{"formula": "Si0.5Ge0.5(100) decorated with OH on each dimer's Si atom and H on its Ge atom, zigzag along the row", "case": "band of the rock of CH3 bonded to Si (the 3rd highest in wavenumber of 3 such; one mode per cell) at the reacting site after the step O-H* + SiMe3(NMe2) → O-SiMe3* + HNMe2, A_cell = 1.2 nm²", "xc": "DFT-PBEsol", "remark": "not checked against measurements; one random arrangement of the alloy; the product may have lower forms", "IR intensity per cell from the dynamic dipole normal to the surface [km/mol]": 0.0}
{"formula": "Mo(110), with half a layer of O in threefold hollows (2×1)", "case": "band of the symmetric Mo-N stretch of N bonded to two C and two Mo (mixed with the torsion of CH3 bonded to N; motion of the slab's own bonds; one mode per cell) at the reacting site after the step SiMe3(NMe2) → SiMe3* + NMe2*, 1.1 nm² cell", "xc": "r2SCAN+rVV10", "remark": "not checked against measurements; the product may have lower forms; less sure, as it couples to atoms that were held", "IR intensity per cell from the dynamic dipole normal to the surface [km/mol]": 1.6}
{"formula": "α-cristobalite SiO2(101) with 4.9 single silanols per nm²", "case": "band of the rock of CH2 bonded to C and O (the highest in wavenumber of 3 such; one mode per cell) at the reacting site after the step O-HfCl3* + glycol → O-HfCl2(OCH2CH2OH)* + HCl (earlier: HfCl4 binds at O-H and loses Cl as HCl), 1.6 nm² cell", "xc": "rev-vdW-DF2", "remark": "not checked against measurements; the product may have lower forms", "IR intensity per cell from the dynamic dipole normal to the surface [km/mol]": 0.1}
{"formula": "adsorbate-free Si(001)-(2x1)", "case": "band of the Ge-H stretch of GeH bonded to three Si (one mode per cell) at the reacting site after the step H2O(g) → OH* + H* (at neighbouring atoms of two dimers in one row (bare Ge and bare Ge)), A_cell = 2.4 nm²", "xc": "r2SCAN+rVV10", "remark": "not checked against measurements; the product may have lower forms", "IR intensity per cell from the dynamic dipole normal to the surface [km/mol]": 17}
{"formula": "bare Ru(0001)", "case": "band of the bend of SiH bonded to three Ru (mixed with the antisymmetric stretch of H bonded to Ru and Si; the 2nd highest in wavenumber of 3 such; one mode per cell) at the reacting site before the step Cl* + SiH3* → SiH3Cl (earlier: SiH3Cl dissociates at its bond to Cl), 1.0 nm² cell", "xc": "r2SCAN+rVV10", "remark": "not checked against measurements", "IR intensity per cell from the dynamic dipole normal to the surface [km/mol]": 0.9}
{"formula": "NH2/NH-terminated β-Si3N4(10-10) (4.5 NH2 nm⁻², 4.5 NH nm⁻²)", "case": "band of the wag of NH2 bonded to Si (mixed with the motion of the slab's own bonds; 6 modes per cell) at the reacting site before the step N-H* + HfCl4 → N-HfCl3* + HCl, A_cell = 1.3 nm²", "xc": "DFT-PBEsol", "remark": "not checked against measurements; less sure, as it couples to atoms that were held", "IR intensity per cell from the dynamic dipole normal to the surface [km/mol]": 190}
{"formula": "GaN(0001) with 0.75 ML OH and 0.25 ML H2O on the top-layer Ga atoms", "case": "band of the Ga-O stretch of OH bonded to Ga (mixed with the torsion of OH bonded to Ga; 10 modes per cell), A_cell = 1.0 nm²", "xc": "rev-vdW-DF2", "remark": "not checked against measurements; the slab has an unscreened polarization field", "IR intensity per cell from the dynamic dipole normal to the surface [km/mol]": 130}
{"formula": "hydroxyl-covered (0001) face of alpha-Al2O3 with 15.3 bridged OH groups/nm²", "case": "band of the bend of OH bonded to two Al (mixed with the bend of OH bonded to two Al and Ru; the lower in wavenumber of 2 such; one mode per cell) at the reacting site after the step O-H* + Ru(EtCp)2 → O-Ru(EtCp)* + EtCpH, A_cell = 1.4 nm²", "xc": "DFT-PBEsol", "remark": "not checked against measurements; the product may have lower forms; less sure, as it couples to atoms that were held; rough, from few k-points", "IR intensity per cell summed over both in-plane directions [km/mol]": 66}
{"formula": "hydroxyl-terminated monoclinic HfO2(-111) with 2.3 terminal and 2.3 bridged OH per nm²", "case": "band of the O-H stretch of OH bonded to two Hf (2 modes per cell) at the reacting site before the step O-H* + RuCp2 → O-Ru(C5H5)* + CpH, A_cell = 1.3 nm²", "xc": "DFT-PBEsol", "remark": "not checked against measurements", "IR intensity per cell from the dynamic dipole normal to the surface [km/mol]": 11}
{"formula": "Ir(111) with no preadsorbed species", "case": "band of the rock of CH3 bonded to Ga (mixed with the rock of CH3 bonded to Ir; the highest in wavenumber of 3 such; one mode per cell) at the reacting site after the step GaMe3 → GaMe2* + Me*, A_cell = 1.0 nm²", "xc": "DFT-PBEsol", "remark": "not checked against measurements; the product may have lower forms", "IR intensity per cell from the dynamic dipole normal to the surface [km/mol]": 25}
{"formula": "AlN(10-10), with one NH2 on each top Al and one H on each top N", "case": "band of the N-C stretch of CH3 bonded to N (mixed with the N-C stretch of CH2 bonded to C and N; C-C stretch of CH3 bonded to C; the highest in wavenumber of 3 such; one mode per cell) at the reacting site after the step N-H* + Hf(NEtMe)4 → N-Hf(NEtMe)3* + HNEtMe, 0.9 nm² cell", "xc": "rev-vdW-DF2", "remark": "not checked against measurements; the product may have lower forms", "IR intensity per cell from the dynamic dipole normal to the surface [km/mol]": 1.8}
{"formula": "amorphous InGaZnO4 surface with 6.9 OH groups per nm²", "case": "band of the O-H stretch of hydrogen-bonded OH bonded to Ga and In (one mode per cell) at the reacting site before the step O-H* + O-SiMe2(NMe2)* → (O)2SiMe2* + HNMe2 (earlier: SiMe2(NMe2)2 binds at O-H and loses NMe2 as HNMe2), A_cell = 1.2 nm²", "xc": "r2SCAN+rVV10", "remark": "not checked against measurements; one small patch, and a learned potential made the glass", "IR intensity per cell from the dynamic dipole normal to the surface [km/mol]": 740}
{"formula": "hydroxylated hexagonal La2O3(0001) surface with 10.0 OH/nm²", "case": "band of the bend of OH bonded to three La (mixed with the bend of OH bonded to Hf and two La; the 2nd highest in wavenumber of 3 such; 2 modes per cell) at the reacting site after the step O-H* + HfCl4 → O-HfCl3* + HCl, A_cell = 1.2 nm²", "xc": "DFT-PBEsol", "remark": "not checked against measurements; one of several forms of this termination; the product may have lower forms", "IR intensity per cell from the dynamic dipole normal to the surface [km/mol]": 2.1}
{"formula": "Cu(111) with no preadsorbed species", "case": "band of the antisymmetric Cu-O stretch of O bonded to three Cu (2 modes per cell) at the reacting site after the step MoO2Cl2 → MoOCl2* + O*, A_cell = 0.9 nm²", "xc": "r2SCAN+rVV10", "remark": "not checked against measurements; the product may have lower forms", "IR intensity per cell from the dynamic dipole normal to the surface [km/mol]": 0.0}
{"formula": "Ge(100)-p(2×2) (clean, buckled dimers)", "case": "band of the antisymmetric C-H stretch of CH3 bonded to N (2 modes per cell) at the reacting site after the step SiMe3(NMe2) → SiMe3* + NMe2*, A_cell = 1.3 nm²", "xc": "DFT-PBEsol", "remark": "not checked against measurements; the product may have lower forms; rough, from few k-points", "IR intensity per cell summed over both in-plane directions [km/mol]": 37}
{"formula": "Rh(111) with no preadsorbed species", "case": "band of the Rh-F stretch of F bonded to Mo and Rh (mixed with the skeletal bend at Mo bonded to five F and three Rh; 2 modes per cell) at the reacting site after the step MoF6 → MoF5* + F*, A_cell = 1.0 nm²", "xc": "rev-vdW-DF2", "remark": "not checked against measurements; the product may have lower forms", "IR intensity per cell from the dynamic dipole normal to the surface [km/mol]": 8.1}